We ran r²SCAN with HSE06 band edges on the point defect Fe_Mg in magnesium aluminate spinel (remark: less sure for a partly filled d or f shell; the carriers may be the host's own; a charge may not be stable; the host's gap may be too narrow; this method missed its lab check) and found that its transition level above valence band (+2/+1) is 0.41 eV and its transition level below conduction band (+2/+1) is 6.77 eV.